DFT results

Within DFT-LDA, Sc4AlInN6 in C2/m (remark: doubtful: it includes the strain energy of another functional's geometry) is found to have an energy of mixing from Sc2InN3 and Sc2AlN3 in the Immm structure of 7.748 meV/atom.